gaseous BEtCl, name: chloro(ethyl)boron / binary-encounter-Bethe (BEB) theory on Hartree-Fock orbitals with an ωB97M-V threshold (remark: not checked against measurements) / σ_max (total electron-impact ionization) 10.5 Å² / peak position of the electron-impact ionization cross section 72 eV
gaseous ClCO, name: chloroformyl radical / binary-encounter-Bethe (BEB) theory on Hartree-Fock orbitals with an ωB97M-V threshold / σ_max (total electron-impact ionization) 5.63 Å²
gaseous ZnCl2(OMe2), name: dichloro(dimethyl ether)zinc / binary-encounter-Bethe (BEB) theory on Hartree-Fock orbitals with an ωB97M-V threshold (remark: not checked against measurements) / σ_max (total electron-impact ionization) 15.7 Å² / peak position of the electron-impact ionization cross section 78 eV
gaseous FeCl(CO), name: carbonylchloroiron / binary-encounter-Bethe (BEB) theory on Hartree-Fock orbitals with an ωB97M-V threshold (remark: not checked against measurements; Hartree-Fock's electronic state may differ from DFT's) / σ_max (total electron-impact ionization) 8.57 Å² / peak position of the electron-impact ionization cross section 84 eV
gaseous Zr(NH2)(NMe2), name: amido(dimethylamido)zirconium / binary-encounter-Bethe (BEB) theory on Hartree-Fock orbitals with an ωB97M-V threshold (remark: not checked against measurements; its ionization threshold is unsure; Hartree-Fock's electronic state may differ from DFT's; a ground state's spin is unsure; spin-contaminated) / σ_max (total electron-impact ionization) 15.9 Å² / peak position of the electron-impact ionization cross section 69 eV
gaseous TeH(OEt), name: ethoxohydridotellurium / binary-encounter-Bethe (BEB) theory on Hartree-Fock orbitals with an ωB97M-V threshold (remark: not checked against measurements) / σ_max (total electron-impact ionization) 11.9 Å² / peak position of the electron-impact ionization cross section 70 eV
gaseous HfCp2(OH), name: bis(cyclopentadienyl)(hydroxo)hafnium / binary-encounter-Bethe (BEB) theory on Hartree-Fock orbitals with an ωB97M-V threshold (remark: not checked against measurements; Hartree-Fock's electronic state may differ from DFT's) / σ_max (total electron-impact ionization) 28.1 Å² / peak position of the electron-impact ionization cross section 73 eV
gaseous SO(OH)2, name: sulfurous acid / binary-encounter-Bethe (BEB) theory on Hartree-Fock orbitals with an ωB97M-V threshold / σ_max (total electron-impact ionization) 7.16 Å²
gaseous MoOBr2, name: dibromooxomolybdenum / binary-encounter-Bethe (BEB) theory on Hartree-Fock orbitals with an ωB97M-V threshold (remark: not checked against measurements; Hartree-Fock's electronic state may differ from DFT's) / σ_max (total electron-impact ionization) 12.6 Å² / peak position of the electron-impact ionization cross section 71 eV
gaseous AlH2I, name: dihydridoiodoaluminium / binary-encounter-Bethe (BEB) theory on Hartree-Fock orbitals with an ωB97M-V threshold (remark: not checked against measurements) / σ_max (total electron-impact ionization) 9.31 Å² / peak position of the electron-impact ionization cross section 53 eV
gaseous SiMeI, name: iodo(methyl)silicon / binary-encounter-Bethe (BEB) theory on Hartree-Fock orbitals with an ωB97M-V threshold (remark: not checked against measurements) / σ_max (total electron-impact ionization) 12.0 Å² / peak position of the electron-impact ionization cross section 56 eV
gaseous B(NMe3), name: (trimethylamine)boron / binary-encounter-Bethe (BEB) theory on Hartree-Fock orbitals with an ωB97M-V threshold (remark: not checked against measurements) / σ_max (total electron-impact ionization) 13.4 Å² / peak position of the electron-impact ionization cross section 68 eV
gaseous Fe(OH)(Me-amd), name: (N,N'-dimethylacetamidinato)(hydroxo)iron / binary-encounter-Bethe (BEB) theory on Hartree-Fock orbitals with an ωB97M-V threshold (remark: not checked against measurements; Hartree-Fock's electronic state may differ from DFT's) / σ_max (total electron-impact ionization) 18.5 Å² / peak position of the electron-impact ionization cross section 85 eV
gaseous Zr(OtBu), name: (tert-butoxo)zirconium / binary-encounter-Bethe (BEB) theory on Hartree-Fock orbitals with an ωB97M-V threshold (remark: not checked against measurements; Hartree-Fock's electronic state may differ from DFT's) / σ_max (total electron-impact ionization) 17.5 Å² / peak position of the electron-impact ionization cross section 68 eV
gaseous Al(NCO)3, name: tris(isocyanato)aluminium / binary-encounter-Bethe (BEB) theory on Hartree-Fock orbitals with an ωB97M-V threshold (remark: not checked against measurements) / σ_max (total electron-impact ionization) 13.7 Å² / peak position of the electron-impact ionization cross section 94 eV
gaseous AlCl(OH), name: chloro(hydroxo)aluminium / binary-encounter-Bethe (BEB) theory on Hartree-Fock orbitals with an ωB97M-V threshold (remark: not checked against measurements) / σ_max (total electron-impact ionization) 7.74 Å² / peak position of the electron-impact ionization cross section 70 eV
gaseous Ru(allyl)2(cod), name: bis(allyl)(1,5-cyclooctadiene)ruthenium / binary-encounter-Bethe (BEB) theory on Hartree-Fock orbitals with an ωB97M-V threshold (remark: not checked against measurements; Hartree-Fock's electronic state may differ from DFT's) / σ_max (total electron-impact ionization) 39.8 Å² / peak position of the electron-impact ionization cross section 74 eV
gaseous HfF2(NMe2), name: (dimethylamido)difluorohafnium / binary-encounter-Bethe (BEB) theory on Hartree-Fock orbitals with an ωB97M-V threshold (remark: not checked against measurements; Hartree-Fock's electronic state may differ from DFT's) / σ_max (total electron-impact ionization) 13.1 Å² / peak position of the electron-impact ionization cross section 86 eV
gaseous SnCl2(OEt), name: dichloro(ethoxo)tin / binary-encounter-Bethe (BEB) theory on Hartree-Fock orbitals with an ωB97M-V threshold (remark: not checked against measurements) / σ_max (total electron-impact ionization) 15.9 Å² / peak position of the electron-impact ionization cross section 74 eV
gaseous OsO3F, name: fluorotrioxoosmium / binary-encounter-Bethe (BEB) theory on Hartree-Fock orbitals with an ωB97M-V threshold (remark: not checked against measurements; its ionization threshold is unsure; Hartree-Fock's electronic state may differ from DFT's) / σ_max (total electron-impact ionization) 8.14 Å² / peak position of the electron-impact ionization cross section 108 eV
gaseous ZrCl3(OEt), name: trichloro(ethoxo)zirconium / binary-encounter-Bethe (BEB) theory on Hartree-Fock orbitals with an ωB97M-V threshold (remark: not checked against measurements; Hartree-Fock's electronic state may differ from DFT's) / σ_max (total electron-impact ionization) 19.3 Å² / peak position of the electron-impact ionization cross section 76 eV
gaseous Ta(NtBu)Br, name: bromo(tert-butylimido)tantalum / binary-encounter-Bethe (BEB) theory on Hartree-Fock orbitals with an ωB97M-V threshold (remark: not checked against measurements; Hartree-Fock's electronic state may differ from DFT's; a ground state's spin is unsure; spin-contaminated) / σ_max (total electron-impact ionization) 21.7 Å² / peak position of the electron-impact ionization cross section 69 eV
gaseous TeO, name: tellurium monoxide / binary-encounter-Bethe (BEB) theory on Hartree-Fock orbitals with an ωB97M-V threshold (remark: not checked against measurements) / σ_max (total electron-impact ionization) 6.09 Å² / peak position of the electron-impact ionization cross section 67 eV
gaseous Mo(CO)2, name: dicarbonylmolybdenum / binary-encounter-Bethe (BEB) theory on Hartree-Fock orbitals with an ωB97M-V threshold (remark: not checked against measurements; Hartree-Fock's electronic state may differ from DFT's; a ground state's spin is unsure) / σ_max (total electron-impact ionization) 11.6 Å² / peak position of the electron-impact ionization cross section 78 eV